DFT results

## fluorine substituting for oxygen in amorphous indium gallium zinc oxide (In:Ga:Zn = 4:2:3)
HSE06 results
remark: a learned potential made the glass; not checked against measurements; some of the neutral vacancies are shallow in r2SCAN, and may ionise in a larger cell
standard deviation over sites of the Fermi level, counted upwards from the conduction band minimum, at which the ion takes two electrons and parts into a neutral O vacancy and a distant ion (charge +1): 0.15 eV

## Cl-doped amorphous In-Zn-O (one Cl_O, In:Zn = 2:1)
DD-PBE0 results
remark: a learned potential made the glass; not checked against measurements; the sites that gave a value needn't be typical; some of the neutral vacancies are shallow in r2SCAN, and may ionise in a larger cell
standard deviation over sites of the Fermi level, counted upwards from the conduction band minimum, at which the ion takes two electrons and parts into a neutral O vacancy and a distant ion (charge +1): 0.16 eV